First-principles data

crystal	system	theory	remark	result
amorphous phase of In-Ga-Zn-O with 1:1:2 cation stoichiometry	In atom (neighbours O at 2.11, 2.16 and 2.18 Å; H at 2.05 Å; nearest metal Zn at 2.78 Å; 1.63 Å from the defect) with the most spin in its sphere at an O vacancy holding one H (charge 0; as H on metal; the missing O was bonded to 1 In, 1 Ga and 2 Zn; nearest metals In at 1.6 Å, Zn at 2.3 Å, Zn at 2.4 Å, Ga at 2.4 Å and Ga at 3.5 Å)	r2SCAN	a learned potential made the glass; this form is never the stable one in HSE06	s contribution to the local spin moment in the PAW sphere 0.117 electrons; spin-up minus spin-down p occupancy of the atom's PAW sphere 0.059 electrons; d-orbital spin population in the atom's PAW sphere 0.006 electrons
amorphous gallium-zinc oxide (1:2 Ga:Zn)	Ga atom (neighbours O at 1.83, 1.86, 2.00 and 2.19 Å; H at 1.67 Å; nearest metal Ga at 2.96 Å; 1.67 Å from the defect) at an O vacancy holding one H (charge 0; as H on metal; the missing O was bonded to 2 Ga and 1 Zn; nearest metals Zn at 1.7 Å, Ga at 2.1 Å, Ga at 2.1 Å, Ga at 3.4 Å and Zn at 3.4 Å)	LAK on r2SCAN geometries	a learned potential made the glass; it may ionize in a larger cell; this form is never the stable one in HSE06	s contribution to the local spin moment in the PAW sphere 0.020 electrons; spin-up minus spin-down p occupancy of the atom's PAW sphere 0.028 electrons; d-orbital spin population in the atom's PAW sphere 0.004 electrons
amorphous phase of In-Ga-Zn-O with 2:3:1 cation stoichiometry	Zn atom (neighbours O at 1.96, 2.06, 2.12 and 2.22 Å; H at 1.73 Å; nearest metal In at 2.87 Å; 1.73 Å from the defect) at an O vacancy with one H 2.3 Å away (charge 0; as H on metal; the missing O was bonded to 2 In and 1 Ga; the metals nearest to the vacant site are Ga at 1.6 Å, In at 1.9 Å, In at 3.3 Å, In at 3.4 Å and Ga at 3.6 Å)	LAK on r2SCAN geometries	a learned potential made the glass; this form is never the stable one in HSE06	s contribution to the local spin moment in the PAW sphere 0.002 electrons; spin-up minus spin-down p occupancy of the atom's PAW sphere 0.002 electrons; d-orbital spin population in the atom's PAW sphere 0.002 electrons
a-InGaZnO4 (cooling rate 270 K/ps)	O atom (neighbours Ga at 1.94 Å (which has 3 O), In at 2.11 Å (5 O), In at 2.20 Å (5 O), In at 2.28 Å (6 O); 3.57 Å from the defect) at an O vacancy holding one H (charge 0; as H on metal; the missing O was bonded to 2 In and 1 Ga; nearest metals Ga at 1.9 Å, In at 2.3 Å, Zn at 2.7 Å, In at 2.7 Å and In at 3.6 Å)	r2SCAN	a learned potential made the glass; it may ionize in a larger cell; this form is never the stable one in HSE06	s contribution to the local spin moment in the PAW sphere 0.009 electrons; spin-up minus spin-down p occupancy of the atom's PAW sphere 0.042 electrons
amorphous In-Ga-Zn oxide (In:Ga:Zn = 1:3:6)	H atom (neighbours Zn at 1.63 Å (which has 3 O), Zn at 1.70 Å (3 O); nearest O at 2.79 and 2.89 Å) at an O vacancy holding one H (charge 0; as H on metal; the missing O was bonded to 4 Zn; nearest metals Zn at 1.8 Å, Zn at 2.2 Å, Zn at 2.8 Å, Zn at 2.9 Å and In at 3.4 Å)	LAK on r2SCAN geometries	a learned potential made the glass; it may ionize in a larger cell; this form is never the stable one in HSE06	s contribution to the local spin moment in the PAW sphere 0.004 electrons
amorphous phase of In-Ga-Zn-O with 2:1:3 cation stoichiometry	H atom (neighbours Zn at 1.65 Å (which has 3 O), Ga at 1.77 Å (4 O); nearest O at 2.52 and 2.54 Å) at an O vacancy with one H 3.5 Å away (charge 0; as H on metal; the missing O was bonded to 1 Ga and 3 Zn; the metals nearest to the vacant site are Zn at 1.6 Å, Zn at 2.0 Å, Zn at 2.0 Å, Zn at 2.2 Å and Zn at 3.2 Å)	HSE06 on r2SCAN geometries	a learned potential made the glass; this form is never the stable one in HSE06	s contribution to the local spin moment in the PAW sphere 0.001 electrons
amorphous In-Ga-Zn oxide (In:Ga:Zn = 1:1:4)	O atom (neighbours Zn at 1.91 Å (which has 4 O), Zn at 1.96 Å (4 O), In at 2.03 Å (2 O); 3.4 Å from the defect) at an O vacancy holding one H (charge 0; as H on metal; the missing O was bonded to 1 In and 2 Zn; nearest metals Zn at 1.8 Å, Zn at 1.9 Å, In at 2.5 Å, Zn at 2.8 Å and In at 3.0 Å)	r2SCAN	a learned potential made the glass; this form is never the stable one in HSE06	s contribution to the local spin moment in the PAW sphere 0.005 electrons; spin-up minus spin-down p occupancy of the atom's PAW sphere 0.098 electrons
amorphous indium-zinc oxide (1:1 In:Zn)	In atom (neighbours O at 2.10, 2.14, 2.20, 2.23, 2.26 and 2.39 Å; nearest metal Zn at 2.89 Å; 5.44 Å from the defect) at an O vacancy holding one H (charge 0; as H on metal; the missing O was bonded to 1 In and 2 Zn; nearest metals Zn at 1.8 Å, Zn at 1.9 Å, In at 2.7 Å, Zn at 3.2 Å and Zn at 3.7 Å)	HSE06 on r2SCAN geometries	a learned potential made the glass; this form is never the stable one in HSE06	s contribution to the local spin moment in the PAW sphere 0.002 electrons; spin-up minus spin-down p occupancy of the atom's PAW sphere 0.000 electrons; d-orbital spin population in the atom's PAW sphere 0.000 electrons
amorphous In-Ga oxide (In:Ga = 1:5)	Ga atom (neighbours O at 1.85, 1.91, 1.92, 1.93 and 2.11 Å; nearest metal Ga at 2.82 Å; 4.23 Å from the defect) at an O vacancy (charge +1; the missing O was bonded to 1 In and 2 Ga; nearest metals In at 2.1 Å, Ga at 2.2 Å, Ga at 2.4 Å, Ga at 2.8 Å and Ga at 2.8 Å)	HSE06 on r2SCAN geometries	a learned potential made the glass; this form is never the stable one in HSE06	s contribution to the local spin moment in the PAW sphere 0.002 electrons; spin-up minus spin-down p occupancy of the atom's PAW sphere 0.002 electrons; d-orbital spin population in the atom's PAW sphere 0.001 electrons
amorphous In-Ga oxide (In:Ga = 1:1)	O atom (neighbours Ga at 1.92 Å (which has 5 O), Ga at 1.99 Å (6 O), Ga at 2.11 Å (5 O), In at 2.30 Å (4 O); 3.49 Å from the defect) at an O vacancy holding one H (charge 0; as H on metal; the missing O was bonded to 1 In and 2 Ga; nearest metals Ga at 2.0 Å, Ga at 2.3 Å, In at 2.4 Å, In at 2.7 Å and In at 3.5 Å)	LAK on r2SCAN geometries	a learned potential made the glass; this form is never the stable one in HSE06	s contribution to the local spin moment in the PAW sphere 0.005 electrons; spin-up minus spin-down p occupancy of the atom's PAW sphere 0.064 electrons
amorphous phase of In-Ga-Zn-O with 1:2:1 cation stoichiometry	In atom (neighbours O at 2.08, 2.12, 2.22, 2.26 and 2.34 Å; nearest metal Ga at 2.98 Å; 3.16 Å from the defect) at an O vacancy holding one H (charge 0; as H on metal; the missing O was bonded to 2 In and 1 Ga; nearest metals Ga at 2.0 Å, In at 2.1 Å, In at 2.2 Å, In at 3.2 Å and Zn at 3.3 Å)	r2SCAN	a learned potential made the glass; it may ionize in a larger cell; this form is never the stable one in HSE06	s contribution to the local spin moment in the PAW sphere 0.037 electrons; spin-up minus spin-down p occupancy of the atom's PAW sphere 0.016 electrons; d-orbital spin population in the atom's PAW sphere 0.004 electrons
amorphous gallium-zinc oxide (1:1 Ga:Zn)	O atom (neighbours Ga at 1.87 Å (which has 5 O), Ga at 1.91 Å (3 O), Zn at 1.98 Å (4 O); 2.33 Å from the defect) at an O vacancy holding one H (charge 0; as H on metal; the missing O was bonded to 2 Ga and 2 Zn; nearest metals Ga at 1.7 Å, Ga at 1.9 Å, Zn at 2.2 Å, Zn at 2.4 Å and Zn at 3.5 Å)	HSE06 on r2SCAN geometries	a learned potential made the glass; this form is never the stable one in HSE06	s contribution to the local spin moment in the PAW sphere 0.005 electrons; spin-up minus spin-down p occupancy of the atom's PAW sphere 0.050 electrons
Ga2O3 in the amorphous phase	Ga atom (neighbours O at 1.85 and 1.88 Å; H at 1.71 Å; nearest metal Ga at 3.01 Å; 1.71 Å from the defect) with the most spin in its sphere at an O vacancy holding one H (charge 0; as H on metal; the missing O was bonded to 3 Ga; nearest metals Ga at 1.9 Å, Ga at 2.2 Å, Ga at 2.3 Å, Ga at 3.0 Å and Ga at 3.5 Å)	LAK on r2SCAN geometries	a learned potential made the glass; this form is never the stable one in HSE06	s contribution to the local spin moment in the PAW sphere 0.220 electrons; spin-up minus spin-down p occupancy of the atom's PAW sphere 0.126 electrons; d-orbital spin population in the atom's PAW sphere -0.001 electrons
amorphous indium-gallium oxide (1:2 In:Ga)	In atom (neighbours O at 2.16, 2.17, 2.22, 2.22, 2.26 and 2.28 Å; nearest metal Ga at 3.10 Å; 5.88 Å from the defect) at an O vacancy holding one H (charge 0; as H on metal; the missing O was bonded to 4 In; nearest metals In at 2.0 Å, In at 2.3 Å, In at 2.4 Å, Ga at 3.4 Å and Ga at 3.6 Å)	r2SCAN	a learned potential made the glass; it may ionize in a larger cell; this form is never the stable one in HSE06	s contribution to the local spin moment in the PAW sphere 0.008 electrons; spin-up minus spin-down p occupancy of the atom's PAW sphere 0.001 electrons; d-orbital spin population in the atom's PAW sphere 0.000 electrons
amorphous phase of In-Ga-Zn-O with 3:2:1 cation stoichiometry	Ga atom (neighbours O at 1.82, 1.86 and 2.00 Å; nearest metal Zn at 2.55 Å; 1.9 Å from the defect) with the most spin in its sphere at an O vacancy holding one H (charge 0; as H on metal; the missing O was bonded to 1 In, 1 Ga and 2 Zn; nearest metals Zn at 1.9 Å, Ga at 1.9 Å, Zn at 2.4 Å, In at 2.4 Å and Ga at 2.6 Å)	LAK on r2SCAN geometries	a learned potential made the glass; this form is never the stable one in HSE06	s contribution to the local spin moment in the PAW sphere 0.102 electrons; spin-up minus spin-down p occupancy of the atom's PAW sphere 0.122 electrons; d-orbital spin population in the atom's PAW sphere 0.008 electrons
amorphous phase of In-Ga-Zn-O with 5:1:6 cation stoichiometry	H atom (neighbours Zn at 1.72 Å (which has 3 O), Zn at 1.79 Å (3 O); nearest O at 2.59 and 2.70 Å) at an O vacancy holding one H (charge 0; as H on metal; the missing O was bonded to 1 In, 1 Ga and 2 Zn; nearest metals Ga at 1.6 Å, In at 2.0 Å, Zn at 2.6 Å, Zn at 2.7 Å and Zn at 2.7 Å)	r2SCAN	a learned potential made the glass; it may ionize in a larger cell; this form is never the stable one in HSE06	s contribution to the local spin moment in the PAW sphere 0.028 electrons
amorphous gallium-zinc oxide (2:1 Ga:Zn)	O atom (neighbours Ga at 1.81 Å (which has 4 O), Zn at 1.88 Å (4 O), Ga at 1.88 Å (3 O); 2.51 Å from the defect) at an O vacancy with one H 3.0 Å away (charge 0; as H on metal; the missing O was bonded to 2 Ga and 2 Zn; the metals nearest to the vacant site are Ga at 1.9 Å, Zn at 2.1 Å, Ga at 2.1 Å, Zn at 3.2 Å and Ga at 3.2 Å)	r2SCAN	a learned potential made the glass; this form is never the stable one in HSE06	s contribution to the local spin moment in the PAW sphere 0.002 electrons; spin-up minus spin-down p occupancy of the atom's PAW sphere 0.033 electrons
amorphous phase of In-Ga-Zn-O with 1:4:1 cation stoichiometry	O atom (neighbours Ga at 1.85 Å (which has 4 O), Zn at 2.01 Å (4 O), Zn at 2.07 Å (5 O); 3.06 Å from the defect) at an O vacancy holding one H (charge 0; as H on metal; the missing O was bonded to 1 In, 1 Ga and 1 Zn; nearest metals Zn at 2.3 Å, Ga at 2.4 Å, In at 2.6 Å, Ga at 2.9 Å and Zn at 3.1 Å)	HSE06 on r2SCAN geometries	a learned potential made the glass; this form is never the stable one in HSE06	s contribution to the local spin moment in the PAW sphere 0.012 electrons; spin-up minus spin-down p occupancy of the atom's PAW sphere 0.096 electrons
amorphous indium-zinc oxide (1:2 In:Zn)	In atom (neighbours O at 2.16, 2.18, 2.26, 2.29 and 2.59 Å; nearest metal Zn at 2.86 Å; 1.78 Å from the defect) with the most spin in its sphere at an O vacancy with one H 2.4 Å away (charge 0; as H on metal; the missing O was bonded to 2 In and 1 Zn; the metals nearest to the vacant site are In at 1.8 Å, Zn at 1.8 Å, In at 2.4 Å, In at 3.1 Å and Zn at 3.7 Å)	HSE06 on r2SCAN geometries	a learned potential made the glass; this form is never the stable one in HSE06	s contribution to the local spin moment in the PAW sphere 0.110 electrons; spin-up minus spin-down p occupancy of the atom's PAW sphere 0.072 electrons; d-orbital spin population in the atom's PAW sphere 0.009 electrons
amorphous phase of In-Ga-Zn-O with 4:2:3 cation stoichiometry	In atom (neighbours O at 2.03, 2.13, 2.15, 2.20 and 2.21 Å; nearest metal Ga at 2.96 Å; 4.95 Å from the defect) at an O vacancy holding one H (charge 0; as H on metal; the missing O was bonded to 1 In, 1 Ga and 1 Zn; nearest metals Ga at 2.1 Å, Zn at 2.2 Å, In at 2.5 Å, Zn at 3.0 Å and Zn at 3.5 Å)	LAK on r2SCAN geometries	a learned potential made the glass; it may ionize in a larger cell; this form is never the stable one in HSE06	s contribution to the local spin moment in the PAW sphere 0.004 electrons; spin-up minus spin-down p occupancy of the atom's PAW sphere 0.004 electrons; d-orbital spin population in the atom's PAW sphere 0.004 electrons